First-principles data

CaPd₈Al₄ in I4/mmm, No. 139 / r²SCAN / principal component of the electric field gradient at the calcium site 0.72 ×10²¹ V/m² / quadrupole asymmetry parameter for calcium 0.00 / absolute value of eQV_zz/h at the calcium nucleus 0.706 MHz / highest NQR transition frequency for Ca 0.151 MHz / principal component of the electric field gradient at the aluminum site 1.90 ×10²¹ V/m² / quadrupole asymmetry parameter for aluminum 0.13
KNaGeF₆ in Pnma, No. 62 / r²SCAN / principal component of the electric field gradient at the potassium site -1.38 ×10²¹ V/m² / quadrupole asymmetry parameter for potassium 0.64 / absolute value of eQV_zz/h at the potassium nucleus 2.01 MHz / highest NQR transition frequency for K 1.07 MHz / principal component of the electric field gradient at the sodium site -0.78 ×10²¹ V/m² / quadrupole asymmetry parameter for sodium 0.65
RaGa₂Sb₂O₇ in R32, No. 155 / r²SCAN / principal component of the electric field gradient at the antimony site -34.0 ×10²¹ V/m² / quadrupole asymmetry parameter for antimony 0.00 / absolute value of eQV_zz/h at the antimony nucleus 446 MHz / highest NQR transition frequency for Sb 134 MHz
CaYIr₆B₄ in Pmmm, No. 47 / r²SCAN / principal component of the electric field gradient at the calcium site 4.41 ×10²¹ V/m² / quadrupole asymmetry parameter for calcium 0.10 / absolute value of eQV_zz/h at the calcium nucleus 4.35 MHz / highest NQR transition frequency for Ca 0.931 MHz / principal component of the electric field gradient at the yttrium site 10.7 ×10²¹ V/m² / quadrupole asymmetry parameter for yttrium 0.11
CuPd2F6 in C2/c / r²SCAN+U+rVV10 / principal component of the electric field gradient at the copper site -12.2 ×10²¹ V/m² / quadrupole asymmetry parameter for copper 0.02 / absolute value of eQV_zz/h at the copper nucleus 65.0 MHz / highest NQR transition frequency for Cu 32.5 MHz
SrRhZn₁₁ in C2/m, No. 12 / r²SCAN / principal component of the electric field gradient at the strontium site -4.81 ×10²¹ V/m² / quadrupole asymmetry parameter for strontium 0.74 / absolute value of eQV_zz/h at the strontium nucleus 35.5 MHz / highest NQR transition frequency for Sr 5.65 MHz
Rh₄PdBe₅ in P4/mmm, No. 123 / r²SCAN / principal component of the electric field gradient at the palladium site -2.00 ×10²¹ V/m² / quadrupole asymmetry parameter for palladium 0.00 / absolute value of eQV_zz/h at the palladium nucleus 32.0 MHz / highest NQR transition frequency for Pd 9.60 MHz
Ba₅H₄S₂ in R-3m, No. 166 / r²SCAN+rVV10 / principal component of the electric field gradient at the sulfur site -0.26 ×10²¹ V/m² / quadrupole asymmetry parameter for sulfur 0.00 / absolute value of eQV_zz/h at the sulfur nucleus 0.437 MHz / highest NQR transition frequency for S 0.218 MHz
Ni₇SiAs₂P₂ in I4/mmm, No. 139 / r²SCAN / principal component of the electric field gradient at the phosphorus site -4.47 ×10²¹ V/m² / quadrupole asymmetry parameter for phosphorus 0.00
Sr₂Rh₄AgSn₃ in P-4m2, No. 115 / r²SCAN / principal component of the electric field gradient at the strontium site 1.48 ×10²¹ V/m² / quadrupole asymmetry parameter for strontium 0.23 / absolute value of eQV_zz/h at the strontium nucleus 10.9 MHz / highest NQR transition frequency for Sr 1.81 MHz / principal component of the electric field gradient at the silver site 1.25 ×10²¹ V/m² / quadrupole asymmetry parameter for silver 0.00
PdCu₄Sb in F-43m, No. 216 / r²SCAN / principal component of the electric field gradient at the palladium site 0.00 ×10²¹ V/m² / principal component of the electric field gradient at the copper site -5.14 ×10²¹ V/m² / quadrupole asymmetry parameter for copper 0.00 / absolute value of eQV_zz/h at the copper nucleus 27.3 MHz / highest NQR transition frequency for Cu 13.7 MHz / principal component of the electric field gradient at the antimony site 0.00 ×10²¹ V/m²
HoCu₃Mn₄O₁₂ in Im-3, No. 204 / r²SCAN+U / principal component of the electric field gradient at the holmium site 0.00 ×10²¹ V/m² / principal component of the electric field gradient at the copper site -9.15 ×10²¹ V/m² / quadrupole asymmetry parameter for copper 0.30 / absolute value of eQV_zz/h at the copper nucleus 48.7 MHz / highest NQR transition frequency for Cu 24.7 MHz / principal component of the electric field gradient at the manganese site -1.34 ×10²¹ V/m²
Ba₂AcPuO₆ in P2₁/c, No. 14 / r²SCAN+U / principal component of the electric field gradient at the barium site -8.93 ×10²¹ V/m² / quadrupole asymmetry parameter for barium 0.17 / absolute value of eQV_zz/h at the barium nucleus 51.0 MHz / highest NQR transition frequency for Ba 25.6 MHz / principal component of the electric field gradient at the actinium site 9.72 ×10²¹ V/m² / quadrupole asymmetry parameter for actinium 0.27
Na₂GaPaS₅ in Cmc2₁, No. 36 / r²SCAN+rVV10 / principal component of the electric field gradient at the gallium site -9.58 ×10²¹ V/m² / quadrupole asymmetry parameter for gallium 0.32 / absolute value of eQV_zz/h at the gallium nucleus 39.6 MHz / highest NQR transition frequency for Ga 20.2 MHz / principal component of the electric field gradient at the protactinium site 16.9 ×10²¹ V/m² / quadrupole asymmetry parameter for protactinium 0.64
MnIr3 in Pm-3m / r²SCAN / principal component of the electric field gradient at the manganese site -1.50 ×10²¹ V/m² / quadrupole asymmetry parameter for manganese 0.00 / absolute value of eQV_zz/h at the manganese nucleus 12.0 MHz / highest NQR transition frequency for Mn 3.60 MHz
YNiGe₃ in I4mm, No. 107 / r²SCAN / principal component of the electric field gradient at the yttrium site -0.79 ×10²¹ V/m² / quadrupole asymmetry parameter for yttrium 0.00 / principal component of the electric field gradient at the nickel site -1.59 ×10²¹ V/m² / quadrupole asymmetry parameter for nickel 0.00 / absolute value of eQV_zz/h at the nickel nucleus 6.22 MHz / highest NQR transition frequency for Ni 3.11 MHz
Fr₃Br₂Cl in P-3m1, No. 164 / r²SCAN+rVV10 / principal component of the electric field gradient at the bromine site 0.35 ×10²¹ V/m² / quadrupole asymmetry parameter for bromine 0.00 / absolute value of eQV_zz/h at the bromine nucleus 2.61 MHz / highest NQR transition frequency for Br 1.30 MHz / principal component of the electric field gradient at the chlorine site -0.24 ×10²¹ V/m² / quadrupole asymmetry parameter for chlorine 0.00
YMoF₆ in R-3, No. 148 / r²SCAN+U / principal component of the electric field gradient at the fluorine site 8.47 ×10²¹ V/m² / quadrupole asymmetry parameter for fluorine 0.05
KIrCl₂F₄ in P4₂/mcm, No. 132 / r²SCAN / principal component of the electric field gradient at the potassium site -1.11 ×10²¹ V/m² / quadrupole asymmetry parameter for potassium 0.00 / absolute value of eQV_zz/h at the potassium nucleus 1.62 MHz / highest NQR transition frequency for K 0.811 MHz / principal component of the electric field gradient at the chlorine site 21.2 ×10²¹ V/m² / quadrupole asymmetry parameter for chlorine 0.40
NbVB₄ in Immm, No. 71 / r²SCAN / principal component of the electric field gradient at the niobium site 3.39 ×10²¹ V/m² / quadrupole asymmetry parameter for niobium 0.14 / absolute value of eQV_zz/h at the niobium nucleus 26.2 MHz / highest NQR transition frequency for Nb 4.37 MHz / principal component of the electric field gradient at the vanadium site 1.88 ×10²¹ V/m² / quadrupole asymmetry parameter for vanadium 0.45
La₂PdCuSi₂ in P-6m2, No. 187 / r²SCAN / principal component of the electric field gradient at the lanthanum site -6.37 ×10²¹ V/m² / quadrupole asymmetry parameter for lanthanum 0.00 / absolute value of eQV_zz/h at the lanthanum nucleus 31.7 MHz / highest NQR transition frequency for La 6.80 MHz / principal component of the electric field gradient at the palladium site 13.5 ×10²¹ V/m² / quadrupole asymmetry parameter for palladium 0.00
La2Ni4Ga3Sn in P-4m2 / r²SCAN / principal component of the electric field gradient at the lanthanum site 3.56 ×10²¹ V/m² / quadrupole asymmetry parameter for lanthanum 0.10 / absolute value of eQV_zz/h at the lanthanum nucleus 17.7 MHz / highest NQR transition frequency for La 3.79 MHz / principal component of the electric field gradient at the tin site -10.8 ×10²¹ V/m² / quadrupole asymmetry parameter for tin 0.00
Au₈ZnSn₂ in C2/m, No. 12 / r²SCAN / principal component of the electric field gradient at the zinc site -3.49 ×10²¹ V/m² / quadrupole asymmetry parameter for zinc 0.28 / absolute value of eQV_zz/h at the zinc nucleus 10.3 MHz / highest NQR transition frequency for Zn 3.04 MHz / principal component of the electric field gradient at the tin site 5.11 ×10²¹ V/m² / quadrupole asymmetry parameter for tin 0.87
Co₃B in Cmcm, No. 63 / r²SCAN / principal component of the electric field gradient at the boron site 0.12 ×10²¹ V/m² / quadrupole asymmetry parameter for boron 0.12 / absolute value of eQV_zz/h at the boron nucleus 0.114 MHz / highest NQR transition frequency for B 0.057 MHz